DFT results

* Li2InSbS4 [P2/c]: r2SCAN total magnetic moment per atom 0.00 μ_B/atom
* SbF3 [C2/c, No. 15]: HSE06+D3 total magnetic moment per atom 0.00 μ_B/atom
* PbPd2Sb [P-6m2, No. 187]: r2SCAN total magnetic moment per atom 0.00 μ_B/atom
* Sb2I3Cl3 [R3]: r2SCAN+D4 total magnetic moment per atom 0.00 μ_B/atom